Simulation summary

PtCo2Ni9 in P4/mmm, no. 123, at a pressure of 4 GPa
functional: DFT-HSE06
remark: doubtful: the cell isn't fully relaxed
theoretical band gap: 0.00 eV